DFT results

SevenNet-0 (machine-learned potential) predicts that RuNiGeSi in Pm has a formation energy from the elements of -0.4 eV/atom.
PBEsol gives a sheet of InSb3Se6 a formation energy from the elements of -0.3 eV/atom.